Computed values

formula	case	functional	remark	ΔEB(Si 2p) referenced to the average line position inside the a-Si3N4 layer without the defect [eV]
SiO2 film on Si3N4	Si atom (bonded to 3 N at 1.69 to 1.79 Å and 1 Si at 2.53 Å; 1.8 Å from the defect's centre; 6.7 Å into the amorphous Si3N4 from the interface) at an N vacancy (charge -1; 5.8 Å into the amorphous Si3N4 from the interface) in a stack	r2SCAN ΔSCF on HSE06 geometries	atoms' shifts narrowly missed their lab check; one small model of the interface; the frozen core made Si's shifts 12% too large in test molecules	-0.93